GGA-PBEsol predicts that NaSnN (P6_3mc, No. 186) has a static k value of 13.6.
GGA-PBE gives MgCl2 (P42/mnm) (+2% biaxial strain in the (001) plane) (remark: doubtful) a static k value of 11.2.
PBE+D3(BJ) predicts that zirconium(IV) chloride (P2/c, No. 13) ((010) in-plane biaxial strain of -0.75%) has a static k value of 6.1.
GGA-PBEsol predicts that YGaAl2N4 (P-42m, No. 111) has a static k value of 11.2.
r²SCAN gives Ge3N4 (P31c) (-0.8% biaxial strain in the (0001) plane) a static k value of 9.2. In experiments on Ge3N4 (amorphous), the static permittivity is 8 (film, vapor deposited, average over growth temperatures).
GGA-PBE gives LuNaSSe (I41md) (+1.5% uniaxial strain along [110], other dimensions held) a static k value of 26.6.
PBE+D3(BJ) gives WMoS2Se2 (P-6m2) (+1.5% uniaxial strain along [1-100]) (remark: doubtful) a static k value of 13.4.
GGA-PBE predicts that MgZnSe2 (P3m1, No. 156) ((0001) in-plane biaxial strain of +2.4%) has a static k value of 9.6.